Computed values

## EtOH adsorbed on Ge(111), with one Cl on each top Ge atom, coverage 0.80 per nm², intact
HSE06-D3//r2SCAN+rVV10 results
remark: not checked against measurements
adsorption energy (negative if bound): -0.24 eV

## IrCl(CO)<sub>3</sub> adsorbed on Ir(111) with an Zn precoverage of 15.5 nm⁻², 1.03 nm² cell
rev-vdW-DF2 results
remark: this method missed its lab check on clean surfaces; it may split as it lands
adsorption energy (negative if bound): -1.39 eV

## CF<sub>2</sub> adsorption on AlN(10-10) bearing Al–OH and N–H terminations, one per top atom, coverage 1.08 per nm², intact
ωB97M-V//r2SCAN+rVV10 results
remark: not checked against measurements; the surface is metastable, as it has a lower form; at best metastable, as a reacted form is lower in r2SCAN+rVV10
adsorption energy (negative if bound): -0.23 eV

## chd adsorbed on Mo(110) precovered with 2.9 (CH3)3CN per nm², 1.75 nm² cell, chd: 1,3-cyclohexadiene
rev-vdW-DF2 results
remark: this method missed its lab check on clean surfaces
adsorption energy (negative if bound): -1.40 eV

## N<sub>2</sub>H<sub>4</sub> adsorbed on Ru(10-15) already carrying 8.9 NH adsorbates per square nanometre, 1.35 nm² cell
rev-vdW-DF2 results
remark: this method missed its lab check on clean surfaces
adsorption energy (negative if bound): -1.07 eV
change in adsorption energy from the clean surface (positive if weaker): 0.97 eV

## SiCl<sub>4</sub> adsorbed on Si-terminated Mo<sub>3</sub>Si(110) precovered with 8.9 C per nm², 1.35 nm² cell
RPBE//rev-vdW-DF2 results
remark: the same calculation in rev-vdW-DF2 missed its lab check on clean surfaces; the surface itself rearranges; may include a further rebuilding of the surface
adsorption energy (negative if bound): 0.27 eV
change in adsorption energy from the clean surface (positive if weaker): -0.03 eV

## BH2Cl adsorbed on Rh(100)
optB88-vdW//rev-vdW-DF2 results
remark: the same calculation in rev-vdW-DF2 missed its lab check; some starts fell apart, so it may be short-lived
adsorption energy (negative if bound): -2.07 eV
formation energy (against BH3(g), HCl(g) and H2(g)): -3.02 eV

## tBuNH2 adsorbed on bare monoclinic HfO2(-111), coverage 0.76 per nm², intact
HSE06-D3//r2SCAN+rVV10 results
adsorption energy (negative if bound): -1.81 eV